a-InGaZnO₄ (low density, 5.53 g/cc), Zn atom (bonded to 4 O; 3.45 Å from the defect) at an O vacancy holding one H (charge -1; as H on metal; the missing O was bonded to 3 In and 1 Zn; nearest metals Zn at 2.1 Å, In at 2.3 Å, In at 2.5 Å, In at 2.5 Å and In at 2.8 Å)
functional: LAK on r2SCAN geometries
remark: such values missed their lab check; a learned potential made the glass; it may ionize in a larger cell; metals trap two of the electrons, and in HSE06 such forms are almost never as stable as charge +1
C_Q(⁶⁷Zn): 27.9 MHz

amorphous La2Hf2O7, reaction Hf-O + H2O → Hf-OH + H-O of one molecule with one Hf-O bond, at one 2.27 Å bond picked as typical, with the attacked Hf bonded to 6 O, and the leaving O to 2 Hf and 2 La at angles of 90°, 97° and 171° to the bond
functional: PBE0-D3(BJ) on r2SCAN+rVV10 geometries
remark: the same calculation in r2SCAN+rVV10 missed its lab check on reaction energies; a learned potential made the glass; other bonds change too; the search is unsure in glasses with a metal; the molecule falls apart with no barrier; the energy may include a settling of the glass
Δ_rE relative to the infinitely separated molecule and glass, negative if exoergic: -0.64 eV

antipolar Pbca phase of ZrO₂, epitaxial constraint: polar phase (101), biaxial strain -3%, orientation chosen by lowest energy for this phase
functional: DFT (LDA)
remark: not checked against measurements
energy difference from the polar Pca2_1 film, E − E_film(Pca2_1): -27.2 meV per formula unit

amorphous indium-zinc oxide (1:2 In:Zn), O atom (bonded to 2 In and 2 Zn; to 2 In and 3 Zn without the defect; 2.87 Å from the defect) at an O vacancy holding two H (charge +2; as one H on metal and a hydroxyl; the missing O was bonded to 2 In and 2 Zn; nearest metals In at 2.1 Å, Zn at 2.1 Å, Zn at 2.4 Å, In at 2.8 Å and Zn at 3.0 Å)
functional: DFT (r2SCAN)
remark: not checked against measurements; a learned potential made the glass; without the cell's charged background, about 0.2 eV higher per unit of positive charge; with the core hole its sign may differ
O 1s binding energy shift without final-state effects, relative to the O average in the defect-free film: 0.10 eV
initial-state O 1s core-level shift (CLS) from the same atom's binding energy in the pristine structure: 0.19 eV

4H-SiC (#186), carbon self-interstitial paired with the carbon self-interstitial (Cᵢ–Cᵢ), ground-state configuration in each charge state
functional: DD-r2SCAN
remark: not checked against measurements
relaxation volume ΔV_rel of the 0 charge state: 21.6 Å³
dE_f/dε for biaxial strain in the (001) plane, tension positive, q = 0: -805 meV/%
minimum ∂E_form/∂ε over orientations, uniaxial tension along [100] with lateral relaxation, charge state 0: -466 meV/%
maximum ∂E_form/∂ε over orientations, uniaxial tension along [100] with lateral relaxation, charge state 0: -30 meV/%

Sn in place of Si at the (131) twin boundary in C54-phase TiSi₂, 2.74 nm⁻² solute, setting a < b < c
functional: r2SCAN + Landauer transport
remark: this method missed its lab check on pure metals' clean boundaries; may not be converged
Δγ_GB (specific resistance change from the clean GB): -0.22 fΩ m²
ASR (area-specific resistance): 1.72 fΩ m²
mean probability of electron backscattering at the interface: 51.7 %
Landauer conductance per unit area: 0.3011 ×10¹⁵ S/m²

hydroxylated bixbyite In2O3(111), with 3.4 bridging OH per nm², reaction O-H* + WF6 → O-WF5* + HF (first ligand exchange), 1.78 nm² cell
functional: ωB97M-V//r2SCAN+rVV10
remark: not checked against measurements; other bonds change too
binding energy before reaction (negative if bound): -2.35 eV
overall reaction energy, from separated reactants to separated products: -1.14 eV
ΔE_rxn from the separated reactants to the adsorbed products, prior to desorption: -2.06 eV
desorption energy E_des (gaseous product): 0.93 eV

cleavage of the Si–N bond of the silicon nitride cluster model SiF₃-N(SiH₃)₂ by H₃PO₄ in aqueous solution, explicit solvation by 6 further H2O, 1 mol dm⁻³ etchant, by an associative mechanism
functional: PBE0-D3(BJ)/SMD//B3LYP-D4
remark: this method missed its lab check; the change with temperature is unreliable; ωB97M-V's Si-N barriers are far below those from measured etch rates
log10 k (Eyring, per bond, k in s⁻¹, 80 °C, 1 M etchant): 5.6
log10 k (Eyring, per bond, k in s⁻¹, 160 °C, 1 M etchant): 5.1

CH₃OH* → CH₃O* + H* on Mo(110) precovered with 4.5 N(CH₃)₂/nm², 1.12 nm² surface supercell
functional: harmonic transition-state theory on RPBE//rev-vdW-DF2
remark: the layer rearranges into a higher form than its reference, and a lower one may exist; any barrier to entering the layer is left out
base-10 logarithm of the reaction probability per incident gas molecule at 300 °C, if not blocked by the layer: -12.1

first transition state in the aqueous cleavage of the Si-O bond of Si(OH)3-OPO(OH)2 (a cluster model of phosphosilicate glass) by HF2⁻ with NH4⁺, 3 further explicit waters, etchant at 1 mol/L, its parts already together, associative path; at this point: Si-F forms and 2 H transfers
functional: ωB97M-V/SMD//B3LYP-D4
Wiberg index of the scissile Si–O bond to the leaving group: 0.65
IAO partial charge of the central Si: 1.92 e
IAO atomic charge on the departing O atom: -0.98 e
Wiberg bond order of the Si–F bond being formed: 0.21

bare tetragonal SrTiO3(001), SrO-ended, ordered monolayer of the carboxylic acid C5H10O2 (R-COOH → RCOO* + H*, R = butyl, H* on a surface anion)
functional: rev-vdW-DF2
remark: this kind of calculation missed its lab check
surface density that minimises the energy per molecule, of the two values 3.3 and 4.95: 3.30 molecules/nm²

reaction Ni(cyclo[CCHCHCHCH])(NO)* → Ni(NO)* + cyclo[CCHCHCHCH]* on Ni-terminated δ-Ni2Si(100) (axes b < a < c)
functional: harmonic transition-state theory on RPBE//rev-vdW-DF2
remark: an adsorbate's ring lies on the surface, and has nearly left its metal
log10 of the forward rate constant in s⁻¹ at 200 °C: 7.0
log10 of the forward rate constant in s⁻¹ at 300 °C: 8.0
log10 of the forward rate constant in s⁻¹ at 400 °C: 8.8

dissociation of adsorbed CH₃CHCH into CH₂CHCH* and H* on Al-terminated Ni₂Al₃(101̄1)
functional: r2SCAN+rVV10//rev-vdW-DF2
remark: the same calculation in rev-vdW-DF2 missed its lab check
forward activation barrier from the adsorbed reactant: 1.07 eV

pristine Al(111), ordered monolayer of the thiol C6H5F9S (R-SH → RS* + ½ H2, R = 1H,1H,2H,2H-perfluorohexyl), coverage 2.9 molecules nm⁻², 1 per surface cell
functional: rev-vdW-DF2
remark: not checked against measurements
work function Φ of the uncoated substrate: 4.22 eV

interstitial hydrogen close to the interface of o-Hf₀.₅Zr₀.₅O₂(100) with amorphous Al₂O₃, site in a-Al₂O₃ at 3.5 Å from interface no. 1, bound to 1 O in the +1 state and to 2 Al in the -1 state
functional: hybrid DFT (HSE06)
remark: one site in one model; this method missed its lab check
isotropic 1H hyperfine splitting constant of the atom bearing the most spin density, in the 0 charge state: 1039.5 MHz

anatase TiO₂, nickel substitutional on titanium (NiTi), charge +1, spin 1/2, about Cs symmetry, nucleus: O with 3 Ti at 1.92 to 2.00 Å, 2.74 Å from the atom with the most spin, mean of 2 alike
functional: hybrid DFT (HSE06)
remark: a lower, rearranged state exists
p-orbital spin population in the atom's PAW sphere: 0.026 electrons

h-BN (P63/mmc), Al on B's site, net spin 1 μB at charge -1 and 0 μB at charge -2
functional: hybrid DFT (HSE06)
remark: one charge is never the lowest (negative U)
configuration-coordinate difference ΔQ between the q = -1 and q = -2 equilibrium geometries: 2.06 amu^½ Å
peak atomic displacement for the -1/-2 charge-state pair: 0.20 angstrom

Au (Fm-3m), Fe migration by the vacancy mechanism, on Au's site, paired with a vacancy of Au
functional: RPBE on r2SCAN geometries
remark: the same calculation in r2SCAN missed its lab check on differences between solutes
activation energy of diffusion with equilibrium vacancies: 0.98 eV
extrinsic diffusion activation energy (fixed vacancy concentration): 0.70 eV

a Ga vacancy near the interface of SiO2 on GaN(1-100), 0.6 Å into the GaN from interface 2, at a site bonded to 3 N + 1 O
functional: hybrid DFT (HSE06)
remark: one site in one model; this method missed its lab check
isotropic 14N hyperfine splitting constant of the atom bearing the most spin density, in the -2 charge state: 35.0 MHz

gaseous TeOCl, name: chlorooxotellurium
functional: G0W0@ωB97X-D3(BJ)//ωB97X-D3(BJ)
remark: not checked against measurements
binding energy of occupied level 7 counted down from the HOMO, degenerate levels counted once: 12.7 eV
binding energy of occupied level 8 counted down from the HOMO, degenerate levels counted once: 13.4 eV
binding energy of occupied level 9 counted down from the HOMO, degenerate levels counted once: 14.2 eV
binding energy of occupied level 10 counted down from the HOMO, degenerate levels counted once: 19.2 eV
binding energy of occupied level 11 counted down from the HOMO, degenerate levels counted once: 20.0 eV
binding energy of occupied level 12 counted down from the HOMO, degenerate levels counted once: 25.6 eV

Al(N(CH3)2)I adsorbed on Al-terminated D023-ZrAl3(110)
functional: rev-vdW-DF2
net charge of the adsorbed species by Bader analysis: -0.67 e
ΔΦ (after minus before adsorption) at one adsorbate per 1.47 nm²: -0.10 eV
top harmonic vibrational frequency of the adsorbed species: 2980 cm-1

P42/nmc-phase HfO₂ with 3.12% Al and 3.12% Y cation substitution, compensated by vacancies on 1.56% of the O sites, zero external stress, random alloy modelled by one Hf₃₀AlYO₆₃ SQS
functional: HSE06 on r2SCAN+rVV10 geometries
remark: the same calculation in r2SCAN+rVV10 missed its lab check; the tetragonal cell is distorted, and is tetragonal only on average
total energy relative to the ferroelectric orthorhombic phase (Pca21): 23.4 meV per formula unit

cubic SrTiO₃ (Pm-3m) with a 12.5% Ce fraction on the Ti sublattice (2.1×10²¹ cm⁻³), non-SOC calculation, ordered array of neutral impurities, host at its undoped r2SCAN lattice constants
functional: DFT (r2SCAN)
remark: not checked against measurements; forms that distort the whole host were lower
mean energy of the Ce f level in the conduction band (above the valence band edge): 3.86 eV
bottom of the Ce f level in the conduction band (above the valence band edge): 3.26 eV
top of the Ce f level in the conduction band (above the valence band edge): 4.82 eV
filling of the Ce f level in the conduction band: 0.0 %
share on Ce of the Ce f level in the conduction band: 62 %

breaking of the Si-O bond in a cluster model of SiO₂, Si(OH)₃-OSi(OH)₃, on reaction with H₃PO₄ in the aqueous phase, no further explicit solvent waters, etchant at 1 M, associative pathway
functional: r2SCAN-D4/SMD//B3LYP-D4
remark: this method missed its lab check; the vibrations don't confirm a saddle
free energy of the second transition state (Si–O bond breaking) relative to the isolated reactants at 25 °C: 65.7 kJ mol⁻¹